crystal  case  theory  remark  thermodynamic threshold (T = 0 K) [eV]
the gas-phase dissociative ionization e⁻ + AlCl3(PMe3) → AlCl3⁺ + PMe3 + 2 e⁻  -  r2SCAN-D4//ωB97X-D3(BJ)  not checked against measurements  12.76
the gas-phase dissociative ionization e⁻ + CF3CF=CHF → CF3CFCF + H⁺ + 2 e⁻  parent molecule: (Z)-1,2,3,3,3-pentafluoropropene  PBE0-D3(BJ)//ωB97X-D3(BJ)  -  18.43
gas-phase dissociative electron attachment e⁻ + TeH(OMe) → Te(OMe) + H⁻  -  ωB97M-V//ωB97X-D3(BJ)  not checked against measurements  1.83
H⁺ fragment ion production via e⁻ + CHI → CI + H⁺ + 2e⁻ in the gas phase  -  ωB97M-V//ωB97X-D3(BJ)  a ground state's spin is unsure  16.97
the gas-phase dissociative ionization e⁻ + Hf(SiMe3)(OMe)3 → Hf(OMe)3⁺ + SiMe3 + 2 e⁻  -  B2GP-PLYP-D3(BJ)//ωB97X-D3(BJ)  not checked against measurements  8.77
gas-phase dissociative electron attachment e⁻ + EtNH2 → NH2CH2CH2⁻ + H  parent molecule: ethylamine  CCSD(T)//ωB97X-D3(BJ)  not checked against measurements  4.01
gas-phase dissociative ionization e⁻ + SiF2(OEt) → SiF2 + OEt⁺ (rearranged) + 2 e⁻  -  CCSD(T)//ωB97X-D3(BJ)  not checked against measurements  9.20
gas-phase ion-pair formation e⁻ + AlMeI2 → AlMeI⁺ + I⁻ + e⁻  -  B2GP-PLYP-D3(BJ)//ωB97X-D3(BJ)  not checked against measurements  7.26
electron-impact ion-pair formation from gas-phase IrCl3Br giving IrCl3⁺ and Br⁻  -  ωB97M-V//ωB97X-D3(BJ)  not checked against measurements; a ground state's spin is unsure  7.88
gas-phase DI channel e⁻ + TaOBr → 2e⁻ + TaBr⁺ + O  -  PBE0-D3(BJ)//ωB97X-D3(BJ)  not checked against measurements; a ground state's spin is unsure  15.18
reaction Co(CO)(NO)(PH3)(g) + e⁻ → Co(NO)(PH3)⁻(g) + CO(g)  -  r2SCAN-D4//ωB97X-D3(BJ)  not checked against measurements  1.33
the gas-phase dissociative ionization e⁻ + AsO(OH)2 → AsO(OH) + OH⁺ + 2 e⁻  -  B2GP-PLYP-D3(BJ)//ωB97X-D3(BJ)  not checked against measurements  14.30
gas-phase DI channel e⁻ + ICN → 2e⁻ + CN⁺ + I  parent molecule: cyanogen iodide  ωB97M-V//ωB97X-D3(BJ)  -  17.32
gas-phase ion-pair formation e⁻ + GeCl4(py) → GeCl3(py)⁺ + Cl⁻ + e⁻  py: pyridine  r2SCAN-D4//ωB97X-D3(BJ)  not checked against measurements  5.57
the gas-phase ion-pair formation e⁻ + ScCl3(OMe2) → ScCl3⁻ + Me2O⁺ + e⁻  -  B2GP-PLYP-D3(BJ)//ωB97X-D3(BJ)  not checked against measurements  9.63
gas-phase dissociative ionization e⁻ + GaBr3(SMe2) → GaBr2(SMe2)⁺ + Br + 2 e⁻  -  r2SCAN-D4//ωB97X-D3(BJ)  not checked against measurements  10.16